We ran r2SCAN meta-GGA on Zn3Se2Te (space group I-4m2) and found that its hole effective mass mh* harmonically averaged over directions is 0.263 m₀.

We ran rVV10 on Mo2SeTe3 (space group P2/m) and found that its hole effective mass mh* harmonically averaged over directions is 2.131 m₀, its G_Hill is 26.36 GPa, its Hill-averaged Young's modulus is 65.33 GPa and its Hill-averaged Poisson ratio is 0.239.

When a two-dimensional structure of ordered GaSe0.5S0.5 is calculated with vdW-DF-cx (remark: doubtful), the hole effective mass mh* harmonically averaged over directions is 2.977 m₀.

When Zr4O4TeS3 (space group Cm) is calculated with r²SCAN+D3(BJ) (remark: doubtful: the gap is so narrow that the bands may be inverted), the hole effective mass mh* harmonically averaged over directions is 0.414 m₀.

When a two-dimensional structure of AgC4N3 (space group Ima2) (2 layers thick) is calculated with r²SCAN+D3(BJ), the hole effective mass mh* harmonically averaged over directions is 4.953 m₀.

When Lu2Zr2O7 (space group C2/m) is calculated with r2SCAN meta-GGA, the hole effective mass mh* harmonically averaged over directions is 2.027 m₀.

When Cd2Si2SbAs3 (space group C2) is calculated with DFT (PBEsol), the hole effective mass mh* harmonically averaged over directions is 0.071 m₀, the G_Hill is 29.46 GPa, the Hill-averaged Young's modulus is 76.37 GPa, the maximum zone-centre phonon frequency ω_max of the modelled cell is 371.1 cm^-1, the mixing energy relative to CdSiAs2 and CdSiSb2 in the I-42d structure is 13.20 meV/atom and the Hill-averaged Poisson ratio is 0.296.

We ran r2SCAN meta-GGA on Al4PAsSb2 (space group P3m1) and found that its hole effective mass mh* harmonically averaged over directions is 0.289 m₀.

When BaGa4O7 (space group P63/m) is calculated with r2SCAN meta-GGA, the hole effective mass mh* harmonically averaged over directions is 1.639 m₀, the G_Hill is 70.52 GPa, the Hill-averaged Young's modulus is 182.9 GPa, the elastic stiffness coefficient c11 is 250.3 GPa, the elastic stiffness coefficient c12 is 120.5 GPa and the elastic stiffness coefficient c13 is 82.89 GPa.

We ran AM05 on MgTl2SiTeSe3 (space group Cm) and found that its hole effective mass mh* harmonically averaged over directions is 0.491 m₀ and its mixing energy relative to MgTl2SiTe4 and MgTl2SiSe4 in the I-42m structure is 4.666 meV/atom.

We ran TASK on a two-dimensional structure of InAlSe3 (space group R3m) (thickness 1 layer) and found that its hole effective mass mh* harmonically averaged over directions is 0.499 m₀.

When Se3S5 (space group P1) is calculated with TASK (remark: doubtful), the hole effective mass mh* harmonically averaged over directions is 1.127 m₀.

When MgZn2SSe2 (space group I-4m2) is calculated with r²SCAN+SOC, the hole effective mass mh* harmonically averaged over directions is 0.401 m₀.

We ran MS2 on BeCdSn2P4 (space group I-4) and found that its hole effective mass mh* harmonically averaged over directions is 0.227 m₀.

We ran LAK on Fr3KBr2Cl2 (space group Cmmm) (remark: doubtful) and found that its hole effective mass mh* harmonically averaged over directions is 1.260 m₀.

We ran DFT (PBEsol) on LiCuAg2Cl4 (space group I-42m) and found that its hole effective mass mh* harmonically averaged over directions is 2.095 m₀, its 50th-percentile optical transition energy is 7.661 eV and its mixing energy relative to LiAg3Cl4 and LiCu3Cl4 in the I-42m structure is 3.222 meV/atom.

When BaAgSbSe3 (space group P21/m) is calculated with HLE17 (remark: doubtful), the hole effective mass mh* harmonically averaged over directions is 1.179 m₀.

When Li3NbO4 (space group Pmn2_1) is calculated with DFT (PBEsol) (remark: doubtful), the hole effective mass mh* harmonically averaged over directions is 3.696 m₀.

When Cs4ZnCdSb2H2 (space group Pm) is calculated with DFT (PBEsol) (remark: doubtful), the hole effective mass mh* harmonically averaged over directions is 0.393 m₀.

We ran r²SCAN+rVV10 on a two-dimensional structure of PbBi2Po4 (space group R-3m) (thickness 1 layer) and found that its hole effective mass mh* harmonically averaged over directions is 0.233 m₀.

When YSnSbO6 (space group P-31m) is calculated with r2SCAN meta-GGA, the hole effective mass mh* harmonically averaged over directions is 4.284 m₀.

We ran r2SCAN meta-GGA on RbTlI2 (space group R-3m) (remark: doubtful) and found that its hole effective mass mh* harmonically averaged over directions is 1.396 m₀.

When a sheet of Zr3S2Se4 (space group C2/m) (2 layers) is calculated with vdW-DF, the hole effective mass mh* harmonically averaged over directions is 0.198 m₀.

When Ag2SnS2Te (space group Cmc2_1) is calculated with r2SCAN meta-GGA, the hole effective mass mh* harmonically averaged over directions is 0.229 m₀.

We ran r2SCAN meta-GGA on MgZn4Cd3S2Se2Te4 (space group P1) and found that its hole effective mass mh* harmonically averaged over directions is 0.406 m₀ and its mixing energy relative to Zn2Cd2SSeTe2 and Mg2Zn2SSeTe2 in the P-4 structure is -0.045 meV/atom.

When Ba8Sb3AsH4 (space group I4mm) is calculated with mBJ, the hole effective mass mh* harmonically averaged over directions is 0.464 m₀.

We ran HSE06 hybrid DFT on SnZn3S4 (space group P-43m) and found that its hole effective mass mh* harmonically averaged over directions is 0.813 m₀ and its maximum zone-centre phonon frequency ω_max of the modelled cell is 293.2 cm^-1.

We ran rVV10 on a two-dimensional structure of HfTeHI (space group R3m) (thickness 1 layer) and found that its hole effective mass mh* harmonically averaged over directions is 0.809 m₀.

When Ca3SeTe2 (space group P-3m1) is calculated with rev-vdW-DF2, the hole effective mass mh* harmonically averaged over directions is 0.319 m₀.

We ran r2SCAN meta-GGA on ordered In0.2Ga0.8As (space group Cm) and found that its hole effective mass mh* harmonically averaged over directions is 0.103 m₀.

We ran DFT-LDA on CuTeSeCl (space group P2_1/c) and found that its hole effective mass mh* harmonically averaged over directions is 2.069 m₀.

When InGa2AlO6 (space group C2/c) is calculated with vdW-DF2 (remark: doubtful), the hole effective mass mh* harmonically averaged over directions is 2.292 m₀.